Compound  Symmetry  Method  Result
ZnTeO$_{4}$  No. 15  r2SCAN shifted to the HSE06 gap  refractive index at 589 nm (nearly perpendicular to the bc plane) 1.84; refractive index at 589 nm (along b) 1.88; refractive index at 589 nm (at 9° from c) 1.94
BaCoCm$_{2}$S$_{5}$  No. 140  r2SCAN shifted to the HSE06 gap  refractive index at 589 nm (across c) 2.79; refractive index at 589 nm (along c) 3.03
potassium bismuth zirconium sulfide (K$_{3}$Bi$_{3}$ZrS$_{8}$)  No. 166  r2SCAN+rVV10 shifted to the HSE06 gap  refractive index at 589 nm (across c) 3.17; refractive index at 589 nm (along c) 2.55
BaZn$_{3}$V$_{2}$O$_{8}$(OH)$_{2}$  No. 166  r2SCAN shifted to the HSE06 gap  refractive index at 589 nm (across c) 1.97; refractive index at 589 nm (along c) 2.02
cesium strontium bismuth antimonide (Cs$_{2}$Sr$_{2}$BiSb)  No. 99  r2SCAN+rVV10 shifted to the HSE06 gap  refractive index at 589 nm (across c) 3.19; refractive index at 589 nm (along c) 3.40
Na3As-type rubidium antimonide  -  r2SCAN+rVV10 shifted to the HSE06 gap  refractive index at 589 nm (across c) 2.01; refractive index at 589 nm (along c) 3.02
RbAg2Pb2F7  Immm  r2SCAN shifted to the HSE06 gap  refractive index at 589 nm (along a) 1.79; refractive index at 589 nm (along b) 1.85; refractive index at 589 nm (along c) 1.80
C$_{22}$H$_{32}$CuF$_{2}$N$_{4}$O$_{6}$  No. 2  r2SCAN+rVV10 shifted to the HSE06 gap  refractive index at 589 nm (at 31° from b) 1.54; refractive index at 589 nm (at 47° from a) 1.70; refractive index at 589 nm (at 37° from c) 1.73
C$_{7}$H$_{15}$NaO$_{7}$Te  No. 4  r2SCAN+rVV10 shifted to the HSE06 gap  refractive index at 589 nm (along b) 1.73; refractive index at 589 nm (at 35° from c) 1.75; refractive index at 589 nm (at 30° from a) 1.79
barium ruthenium oxide (BaRuO$_{5}$)  No. 167  r2SCAN shifted to the HSE06 gap  refractive index at 589 nm (across c) 3.17; refractive index at 589 nm (along c) 2.63
thallium calcium cerium selenide (Tl$_{2}$CaCeSe$_{4}$)  No. 10  r2SCAN+rVV10 shifted to the HSE06 gap  refractive index at 589 nm (at 40° from a) 3.11; refractive index at 589 nm (along b) 3.32; refractive index at 589 nm (at 22° from c) 3.67
sodium ruthenium bromide (Na$_{2}$RuBr$_{6}$)  No. 14  r2SCAN+rVV10 shifted to the HSE06 gap  refractive index at 589 nm (at 17° from a) 2.02; refractive index at 589 nm (at 16° from c) 2.42; refractive index at 589 nm (along b) 2.76
sodium nickel ruthenium oxide (Na$_{3}$Ni$_{2}$RuO$_{6}$)  No. 12  r2SCAN+U shifted to the HSE06 gap  refractive index at 589 nm (perpendicular to the ab plane) 2.24; refractive index at 589 nm (along b) 3.24; refractive index at 589 nm (along a) 3.28
Ac$_{2}$H$_{2}$TeSe  No. 164  r2SCAN shifted to the HSE06 gap  refractive index at 589 nm (across c) 2.74; refractive index at 589 nm (along c) 2.78
cesium rubidium hafnium fluoride (CsRbHfF$_{6}$)  No. 163  r2SCAN shifted to the HSE06 gap  refractive index at 589 nm (across c) 1.42; refractive index at 589 nm (along c) 1.40
KMnS2  C2/c  r2SCAN shifted to the HSE06 gap  refractive index at 589 nm (at 30° from c) 1.66; refractive index at 589 nm (along b) 1.96; refractive index at 589 nm (at 59° from a) 2.38